{"formula": "BaGeSiO5", "sg": "Pna2_1", "xc": "DFT-HSE06", "theoretical band gap Eg [eV]": 5.81}
{"formula": "Be23Zn8GeTe32", "sg": "P-42m", "xc": "r2SCANh", "theoretical band gap Eg [eV]": 1.74}
{"formula": "Sn4Pb2HgIr5", "sg": "P-3m1", "xc": "DFT-r2SCAN", "theoretical band gap Eg [eV]": 0.00}
{"formula": "Hf2GeSiO8", "sg": "P-1", "xc": "DFT-HSE06", "theoretical band gap Eg [eV]": 6.33}
{"formula": "HgLu2O4", "sg": "C2/m", "xc": "DFT-HSE06", "theoretical band gap Eg [eV]": 3.55}
{"formula": "Sn5Pt3Pb4O24", "sg": "P2", "xc": "DFT-HSE06", "theoretical band gap Eg [eV]": 1.67}
{"formula": "Ca2TiSnO6", "sg": "P21/c", "xc": "DFT-HSE06", "theoretical band gap Eg [eV]": 4.85}
{"formula": "AlMgLiS3", "sg": "Cc", "xc": "DFT-HSE06", "theoretical band gap Eg [eV]": 4.92}